Computed values

Calculations on orthorhombic CrMnIr$_2$B$_2$ (space group Amm2) with DFT-PBE yield a calculated lowest unoccupied minus highest occupied band energy on the Brillouin-zone sampling grid (can exceed the band gap, 0 if smaller than 0.1 eV) of 0.00 eV.

With DFT-PBE, we obtain for Ca5Mn2Sb6 (space group Pbam) a calculated lowest unoccupied minus highest occupied band energy on the Brillouin-zone sampling grid (can exceed the band gap, 0 if smaller than 0.1 eV) of 0.00 eV.

Calculations on tetragonal Tm$_2$Mn$_2$In (space group P4/mbm) with DFT-PBE (remark: 4f levels left out) yield a calculated lowest unoccupied minus highest occupied band energy on the Brillouin-zone sampling grid (can exceed the band gap, 0 if smaller than 0.1 eV) of 0.00 eV.

Calculations on CrRuBa₂O₆ (space group I4/mmm, tetragonal) with PBE+U yield a calculated lowest unoccupied minus highest occupied band energy on the Brillouin-zone sampling grid (can exceed the band gap, 0 if smaller than 0.1 eV) of 0.57 eV.

With DFT-PBE, we obtain for PrMnPb2 (space group P-62m) (remark: 4f levels left out) a calculated lowest unoccupied minus highest occupied band energy on the Brillouin-zone sampling grid (can exceed the band gap, 0 if smaller than 0.1 eV) of 0.00 eV.

Calculations on orthorhombic EuBi$_2$Ta$_2$O$_9$ (space group Aea2) with PBE+U yield a calculated lowest unoccupied minus highest occupied band energy on the Brillouin-zone sampling grid (can exceed the band gap, 0 if smaller than 0.1 eV) of 0.44 eV.

Calculations on GdAg6Ge4 (space group Amm2) with PBE+U yield a calculated lowest unoccupied minus highest occupied band energy on the Brillouin-zone sampling grid (can exceed the band gap, 0 if smaller than 0.1 eV) of 0.00 eV.

Calculations on cubic DyCoHg$_3$ (space group Pm$\bar{3}$m) with DFT-PBE (remark: 4f levels left out) yield a calculated lowest unoccupied minus highest occupied band energy on the Brillouin-zone sampling grid (can exceed the band gap, 0 if smaller than 0.1 eV) of 0.00 eV.

Calculations on orthorhombic CaMnNiO$_4$ (space group Pmmn) with PBE+U yield a calculated lowest unoccupied minus highest occupied band energy on the Brillouin-zone sampling grid (can exceed the band gap, 0 if smaller than 0.1 eV) of 0.46 eV.

Calculations on orthorhombic KSrCoO$_3$ (space group Cmce) with DFT-r2SCAN yield a calculated lowest unoccupied minus highest occupied band energy on the Brillouin-zone sampling grid (can exceed the band gap, 0 if smaller than 0.1 eV) of 0.86 eV.

Calculations on tetragonal Er$_5$Fe$_2$Pb (space group I4/mcm) with DFT-PBE (remark: 4f levels left out) yield a calculated lowest unoccupied minus highest occupied band energy on the Brillouin-zone sampling grid (can exceed the band gap, 0 if smaller than 0.1 eV) of 0.00 eV.

With DFT-PBE, we obtain for cubic Fe$_{12}$Ni$_{11}$C$_6$ (space group Fm$\bar{3}$m) a calculated lowest unoccupied minus highest occupied band energy on the Brillouin-zone sampling grid (can exceed the band gap, 0 if smaller than 0.1 eV) of 0.00 eV.

With DFT-PBE, we obtain for orthorhombic MoFe$_4$BSi (space group Cmc2$_1$) a calculated lowest unoccupied minus highest occupied band energy on the Brillouin-zone sampling grid (can exceed the band gap, 0 if smaller than 0.1 eV) of 0.00 eV.

Calculations on orthorhombic La$_4$TlCoO$_8$ (space group Cmmm) with DFT-r2SCAN yield a calculated lowest unoccupied minus highest occupied band energy on the Brillouin-zone sampling grid (can exceed the band gap, 0 if smaller than 0.1 eV) of 0.00 eV.

Calculations on orthorhombic LuCr$_2$Co$_2$B (space group Cmm2) with DFT-PBE yield a calculated lowest unoccupied minus highest occupied band energy on the Brillouin-zone sampling grid (can exceed the band gap, 0 if smaller than 0.1 eV) of 0.00 eV.

Calculations on orthorhombic Sr$_3$Fe$_4$Ni$_2$Ge$_6$ (space group Immm) with DFT-PBE yield a calculated lowest unoccupied minus highest occupied band energy on the Brillouin-zone sampling grid (can exceed the band gap, 0 if smaller than 0.1 eV) of 0.00 eV.

With DFT-r2SCAN, we obtain for monoclinic Rb$_2$Fe$_3$GeF$_{12}$ (space group C2/m) a calculated lowest unoccupied minus highest occupied band energy on the Brillouin-zone sampling grid (can exceed the band gap, 0 if smaller than 0.1 eV) of 0.81 eV.

Calculations on monoclinic Fe$_3$NiCr$_2$O$_8$ (space group C2/m) with DFT-r2SCAN yield a calculated lowest unoccupied minus highest occupied band energy on the Brillouin-zone sampling grid (can exceed the band gap, 0 if smaller than 0.1 eV) of 0.00 eV.

With DFT-r2SCAN, we obtain for orthorhombic Mg$_2$CoBiO$_6$ (space group Cmcm) a calculated lowest unoccupied minus highest occupied band energy on the Brillouin-zone sampling grid (can exceed the band gap, 0 if smaller than 0.1 eV) of 0.20 eV.

Calculations on orthorhombic Sc$_2$Fe$_3$In$_9$ (space group Ama2) with DFT-PBE yield a calculated lowest unoccupied minus highest occupied band energy on the Brillouin-zone sampling grid (can exceed the band gap, 0 if smaller than 0.1 eV) of 0.00 eV.

Calculations on Rb2LiFeF6 (space group R-3m) with DFT-r2SCAN yield a calculated lowest unoccupied minus highest occupied band energy on the Brillouin-zone sampling grid (can exceed the band gap, 0 if smaller than 0.1 eV) of 2.35 eV.

Calculations on monoclinic KAg$_7$Mn$_2$O$_6$ (space group C2/m) with PBE+U yield a calculated lowest unoccupied minus highest occupied band energy on the Brillouin-zone sampling grid (can exceed the band gap, 0 if smaller than 0.1 eV) of 0.00 eV.

Calculations on Nb7Co6B2C6 (space group P6/m) with DFT-PBE yield a calculated lowest unoccupied minus highest occupied band energy on the Brillouin-zone sampling grid (can exceed the band gap, 0 if smaller than 0.1 eV) of 0.00 eV.

Calculations on cubic Co$_{20}$Zn$_3$C$_6$ (space group Fm$\bar{3}$m) with DFT-PBE yield a calculated lowest unoccupied minus highest occupied band energy on the Brillouin-zone sampling grid (can exceed the band gap, 0 if smaller than 0.1 eV) of 0.00 eV.